{"formula": "V3CoIr6", "sg": "P21/m", "xc": "DFT-r2SCAN", "magnetization M [Bohr magnetons per atom]": 0.03}